{"compound": "BaSiO3", "space_group": "P2_12_12_1, no. 19", "system": "-1.2% (001) biaxial strain", "method": "PBEsol", "theoretical smallest direct gap [eV]": 4.939}